formula	case	theory	remark	C_Q (e²qQ/h) of ¹⁷O [MHz]
amorphous InGaZnO4	O atom (bonded to 2 In and 1 Ga; 3.49 Å from the defect) at an O vacancy holding one H (charge -1; as H on metal; the missing O was bonded to 3 In and 1 Ga; nearest metals In at 1.6 Å, In at 1.8 Å, In at 2.2 Å, Zn at 3.5 Å and Ga at 3.6 Å)	HSE06 on r2SCAN geometries	such values missed their lab check; a learned potential made the glass; metals trap two of the electrons, and in HSE06 such forms are almost never as stable as charge +1	5.39